When the recoil ejection of Hf from the surface of monoclinic HfO2(-111) hydroxylated with 2.3 nm⁻² terminal OH and 2.3 nm⁻² bridging OH (1.31 nm² slab at 0 K, Hf launched along the outward normal from 2.28 Å below the top atom, 6 bonds to substrate O) is calculated with r2SCAN+rVV10 on r2SCAN geometries (remark: not checked against measurements), the energy to remove a neutral Hf atom to infinity without relaxation is 24.93 eV.